When intergranular diffusion of Zn along the Σ5 (210)[001] symmetrical tilt boundary in fcc Ir is calculated with r2SCAN meta-GGA (remark: this method missed its lab check), the energy difference between substitutional Zn and the most stable state of Zn there is 0.00 eV, the energy difference between the substitutional Zn–vacancy pair on Ir sites and the most stable state of Zn there is 1.06 eV and the excess energy of interstitial or interstitialcy Zn over the most favorable Zn state there is 0.82 eV.
When Zn diffusion in bulk fcc Rh is calculated with r2SCAN meta-GGA (remark: this method missed its lab check), the energy difference between substitutional Zn and the most stable state of Zn there is 0.00 eV and the energy difference between the substitutional Zn–vacancy pair on Rh sites and the most stable state of Zn there is 1.78 eV.
When Zn diffusing along the Rh(111)/TiN(111) CSL interface (N termination) (16:13 heterointerface supercell, azimuthal angle 13.9°, misfit strain of -0.4% and -0.4% accommodated in TiN) is calculated with DFT (PBEsol) (remark: the same calculation in r2SCAN missed its lab check; an idealized interface), the energy difference between substitutional Zn and the most stable state of Zn there is 0.00 eV and the energy difference between the substitutional Zn–vacancy pair on Rh sites and the most stable state of Zn there is 0.71 eV.